[DFT (LDA)] Mg/Zr co-doped rocksalt GaN with 25% Mg and 25% Zr on the cation sites, unstressed, disorder represented by a single Ga24Mg12Zr12N48 quasirandom cell (remark: not checked against measurements): cell length a = 4.329 Å
[DFT-HSE06] Pca2_1 Hf0.5Zr0.5O2:(Y,Gd) with 6.25% Y and 6.25% Gd on the cation sublattice and 3.12% charge-compensating V_O on the O sublattice, unstressed, disorder represented by a single Hf14Zr14Y2Gd2O62 quasirandom cell (remark: not checked against measurements): cell length a = 5.272 Å, unit-cell parameter b = 5.088 Å, cell length c = 5.138 Å